Simulation summary

Compound	Case	Theory	Remark	Result
the reaction CH2CHC(O)CHCCC* → CH2CC(O)CHCCC* + H* on Ir(211)	-	optB88-vdW//rev-vdW-DF2	the same calculation in rev-vdW-DF2 missed its lab check; the barrier may be far too high, as the path may not begin at the reactant's lowest pose	intrinsic activation energy of the surface step, from the adsorbed reactant 0.82 eV
the reaction Ru(tmm)* → Ru(CH2C(CH)CH2)* + H* on Ru(10-15)	tmm: trimethylenemethane	rev-vdW-DF2	this method missed its lab check	intrinsic activation energy of the surface step, from the adsorbed reactant 0.62 eV
reaction Ni(EtCp)* → Ni* + (EtCp)* on Ni(111)	-	r2SCAN+rVV10//rev-vdW-DF2	the same calculation in rev-vdW-DF2 missed its lab check; the saddle has no imaginary mode on a rigid slab; DFT didn't follow the whole path	intrinsic activation energy of the surface step, from the adsorbed reactant 0.67 eV
reaction HMe-amd* → Me-amd* + H* on Al-terminated θ-CuAl2(001)	HMe-amd: N,N'-dimethylacetamidine, Me-amd: N,N'-dimethylacetamidinate	r2SCAN+rVV10//rev-vdW-DF2	the same calculation in rev-vdW-DF2 missed its lab check	intrinsic activation energy of the surface step, from the adsorbed reactant 1.09 eV; apparent activation barrier, referenced to the gas-phase reactant -1.23 eV
dissociation of adsorbed CH2OH into adsorbed HCHO and H on Mo(111)	-	RPBE//rev-vdW-DF2	-	intrinsic activation energy of the surface step, from the adsorbed reactant 0.50 eV
CH3CCH* → CH3CC* + H* on the Al-terminated Al3Ta(110) surface	-	optB88-vdW//rev-vdW-DF2	the same calculation in rev-vdW-DF2 missed its lab check	intrinsic activation energy of the surface step, from the adsorbed reactant 1.32 eV; apparent activation barrier, referenced to the gas-phase reactant -0.35 eV
decomposition of adsorbed CH3N(CH2)NH2 to adsorbed CH3NCH2 and NH2 over the Mo/N-terminated (001) surface of β-Mo2N	-	rev-vdW-DF2	this method missed its lab check	intrinsic activation energy of the surface step, from the adsorbed reactant 0.30 eV
the reaction SiH3CH3* → CH3* + SiH3* on Si-terminated CoSi2(111)	-	RPBE//rev-vdW-DF2	the reactant is unbound in this method, so this means little	intrinsic activation energy of the surface step, from the adsorbed reactant 1.96 eV
the reaction Al(N(CH3)2)2(Me-amd)* → Al(N(CH3)2)(Me-amd)* + N(CH3)2* on Al/Ir-terminated IrAl(110)	Me-amd: N,N'-dimethylacetamidinate	r2SCAN+rVV10//rev-vdW-DF2	the same calculation in rev-vdW-DF2 missed its lab check	intrinsic activation energy of the surface step, from the adsorbed reactant 1.02 eV; apparent activation barrier, referenced to the gas-phase reactant -2.11 eV
the reaction CH3CH(CH3)NCHCH3* → CH3CH(CH3)NCCH3* + H* on Al/Ni-terminated NiAl(110)	-	r2SCAN+rVV10//rev-vdW-DF2	the same calculation in rev-vdW-DF2 missed its lab check	intrinsic activation energy of the surface step, from the adsorbed reactant 0.38 eV; apparent activation barrier, referenced to the gas-phase reactant -0.73 eV
surface step Nb(CH3)(ads) → Nb(ads) + CH3(ads) on NbSi2(10-12) with Si termination	-	optB88-vdW//rev-vdW-DF2	the same calculation in rev-vdW-DF2 missed its lab check; the saddle has no imaginary mode on a rigid slab; an earlier saddle may be higher; the saddle is mainly another motion than the bond's breaking	intrinsic activation energy of the surface step, from the adsorbed reactant 0.51 eV
the reaction Al(CH3)2F* → Al(CH3)2* + F* on Rh(211)	-	optB88-vdW//rev-vdW-DF2	the same calculation in rev-vdW-DF2 missed its lab check; the barrier may be far too high, as the path may not begin at the reactant's lowest pose	intrinsic activation energy of the surface step, from the adsorbed reactant 1.28 eV; apparent activation barrier, referenced to the gas-phase reactant -1.00 eV